## C2MoV (space group R-3m)
PET-MAD-S 1.6 (machine-learned potential) results
lowest zone-center optical phonon frequency (negative if imaginary): -33.98 1/cm